{"formula": "cubic TaV2Ru (1 1 0)", "sg": "#216", "case": "slab thickness = 4.3 Å", "xc": "DFT (r2SCAN)", "electron work function [eV]": 4.48}
{"formula": "15R-SiC", "sg": "#160", "case": "substitutional tungsten impurity at the silicon site (W_Si) (site 4 of 5), 1 out of 35", "xc": "r2SCAN+D3(BJ)", "M_tot per cell [μB]": 2, "largest atomic spin magnetic moment [μB]": 0.893}
{"formula": "monoclinic ordered Cd0.8Hg0.2S0.4Se0.6", "sg": "#8", "xc": "PET-MAD-S 1.6 (machine-learned potential)", "formation energy [eV/atom]": -0.67}
{"formula": "hexagonal Fe3Sn (10-10)", "sg": "#194", "case": "slab thickness = 13.9 Å", "xc": "DFT (PBEsol)", "surface energy [J/m²]": 1.36}
{"formula": "tetragonal Y2IrIn (1 1 0)", "sg": "#123", "case": "slab thickness = 4.9 Å", "xc": "DFT (r2SCAN)", "N(E) within ~0.2 eV of E_F [states/eV per atom]": 0.595}
{"formula": "tetragonal CaZn3Ga (1 0 0)", "sg": "#107", "case": "slab thickness = 4.2 Å", "xc": "HISS", "electron work function [eV]": 3.51}
{"formula": "Sc3RhAl3Si2", "sg": "P-62m", "case": "Cd substituting for Al, 1 in 9", "xc": "DFT (PBEsol)", "N(E) within ~0.4 eV of E_F [states/eV per atom]": 0.344}
{"formula": "trigonal BeZn2Te3", "sg": "#156", "xc": "DFT (r2SCAN)", "formation energy [eV/atom]": -0.51}
{"formula": "rhombohedral Ac2SH4", "sg": "#166", "case": "substitutional phosphorus impurity at the sulfur site (P_S), 1 out of 7", "xc": "DFT (PBEsol)", "M_tot per cell [μB]": 0.926, "largest atomic spin magnetic moment [μB]": 0.424}
{"formula": "rhombohedral BaBiO3", "sg": "#148", "case": "substitutional zirconium impurity at the barium site (Zr_Ba), 1 out of 8", "xc": "GAM", "remark": "doubtful: it includes the strain energy of another functional's geometry", "energy of substitution [eV]": -1.53}
{"formula": "tetragonal WCu4Al3", "sg": "#123", "xc": "PET-OMat-S (machine-learned potential)", "remark": "doubtful: it relaxed to a cell whose proportions differ from the given one's by over 8%", "average volume per atom [Å^3/atom]": 13.3}
{"formula": "Co2Pd3", "sg": "R-3m", "xc": "MEAM (force field)", "remark": "without LO-TO splitting", "highest Γ-point phonon frequency [1/cm]": 309}
{"formula": "orthorhombic Au3Ga2Al (0 0 1)", "sg": "#59", "case": "slab thickness = 5.2 Å", "xc": "N12", "remark": "doubtful", "electron work function [eV]": 4.18}
{"formula": "tetragonal RuIr2NiAl4", "sg": "#99", "xc": "DFT (r2SCAN)", "lattice parameter a [Å]": 2.982, "c-axis lattice parameter [Å]": 11.66}
{"formula": "Rb2FeI4", "sg": "P21", "case": "neutral I vacancy (site 3 of 4), 28-atom cell", "xc": "hybrid DFT (HSE06)", "M_tot per cell [μB]": 15, "largest atomic spin magnetic moment [μB]": 3.571}
{"formula": "Cu3SbSe4", "sg": "I-42m", "case": "Si substituting for Cu (site 2 of 2), 1 in 24", "xc": "WC", "N(E) within ~0.4 eV of E_F [states/eV per atom]": 0.407}
{"formula": "trigonal Mn2Rh3Ge", "sg": "#164", "xc": "DFT (PBEsol)", "remark": "without LO-TO splitting", "highest Γ-point phonon frequency [1/cm]": 261}
{"formula": "kyanite (Al2SiO5)", "measured": "band gap 9.4 eV (kyanite, 300 K, normal-incidence specular reflectance)", "xc": "hybrid DFT (HSE06)", "theoretical widest DOS gap near the Fermi level E_F [eV]": 7.722, "theoretical occupied-unoccupied gap [eV]": 7.722}
{"formula": "Mg14InGa", "sg": "P4/mmm", "case": "Pb substituting for Ga, 1 in 4", "xc": "DFT (r2SCAN)", "lattice parameter a [Å]": 6.303, "c-axis lattice parameter [Å]": 8.923, "mean distance between the dopant and its 12 nearest neighbours [Å]": 3.183, "relative change in volume per atom [%]": 0.912}
{"formula": "ordered ScOCl0.5Br0.5", "case": "substitutional selenium impurity at the bromine site (Se_Br) in a sheet, 1 out of 4", "xc": "DFT (r2SCAN)", "remark": "doubtful", "ionization potential (IP) [eV]": 7.07}
{"formula": "monoclinic Te3Se4", "sg": "#12", "xc": "r2SCAN+D3(BJ)", "lattice parameter a [Å]": 12.75, "cell length b [Å]": 3.868, "c-axis lattice parameter [Å]": 9.322}
{"formula": "tetragonal Mg2FeRh4Ge", "sg": "#123", "case": "neutral iron antisite on the magnesium site (Fe_Mg) (site 2 of 2), 32 atoms per supercell, pure elements as reference", "xc": "DFT (PBEsol)", "defect formation enthalpy ΔH_f [eV]": 1.07}
{"formula": "rhombohedral Hf3NbMo2N6", "sg": "#146", "case": "substitutional tungsten impurity at the niobium site (W_Nb), 1 out of 4", "xc": "PET-OMat-S (machine-learned potential)", "energy of substitution [eV]": 1.30}
{"formula": "clinopyroxene MgGeO3", "case": "substitutional boron impurity at the germanium site (B_Ge), 25% B doping", "xc": "DFT (PBEsol)", "M_tot per cell [μB]": 1, "largest atomic spin magnetic moment [μB]": 0.466}